Computed values

Crystal, System, Functional, Remark, Result
interstitial C near the interface of SiO2 on the polar faces of 4H-SiC, "2.4 Å into the 4H-SiC from interface 2, the C face, (000-1), of 4H-SiC against SiO2, bonded to 2 C at charge +2, bonded to 2 C + 2 Si at charge -2", HSE06, one site in one model, "net spin magnetic moment in charge state -2 0.00 Bohr magnetons; nearest-neighbour distance of the C atom (C–C), q = -2 1.527 angstrom; atomic charge of C in the intrinsic atomic orbital basis, charge state -2 -0.68 e"
interface model 2 of SiO2 on Si(110), "Si dangling bond (backed by three Si, a centre of the Pb family) near the interface, at a depth of 2.2 Å in the Si from interface 2", HSE06, one site in one model, "net spin magnetic moment in charge state -1 0.00 Bohr magnetons; nearest-neighbour distance of the Si atom (Si–Si), q = -1 2.298 angstrom; atomic charge of Si in the intrinsic atomic orbital basis, charge state -1 -0.28 e"
near-interfacial O_i defect in an a-SiO2/a-InGaZnO4 stack, "3.2 Å into the amorphous InGaZnO4 from interface 2, bonded to 2 In + 1 O at charge +1, bonded to 3 In + 1 Zn at charge -2", HSE06, one site in one model, "net spin magnetic moment in charge state -2 0.00 Bohr magnetons; closest-neighbor bond length of the O atom, to In, charge state -2 2.085 angstrom; atomic charge of O in the intrinsic atomic orbital basis, charge state -2 -0.94 e"
an O vacancy with added 2 H near the interface of amorphous Al2O3 on amorphous InGaZnO4, 0.7 Å into the amorphous InGaZnO4 from interface 2, HSE06, one site in one model, "net spin magnetic moment in charge state +1 1 Bohr magnetons; peak single-atom spin from Hirshfeld population analysis, on H, in the +1 charge state 0.16 Bohr magnetons"